Simulation summary

YAG (yttrium aluminium garnet) (Ia-3d), erbium dopant on an aluminum site (ErAl), 16a site, CN = 6 (O), d_avg = 1.92 Å by HSE06 hybrid DFT (remark: this charge state isn't settled) -> closest erbium–oxygen distance, charge state +1 2.17 angstrom, displacement of Er from the lattice site in charge state +1 0.06 angstrom, closest erbium–oxygen distance, charge state 0 2.18 angstrom, displacement of Er from the lattice site in charge state 0 0.00 angstrom